* gas-phase insertion pathway from CrO₂Cl₂ + SiH₂ to CrO₂(SiH₂Cl)Cl: ωB97X-D3(BJ) (remark: a species has a lower, rearranged form) r_Cr–Cl (broken bond, product geometry) 3.56 Å, Mayer's bond order for the ruptured chromium-chlorine bond in the reaction product 0.04, length of the new chromium–silicon bond in the reaction product 2.38 Å, Mayer bond order between the newly bonded Cr and Si atoms in the product 0.79, length of the new silicon–chlorine bond in the reaction product 2.03 Å, Mayer bond order between the newly bonded Si and Cl atoms in the product 1.18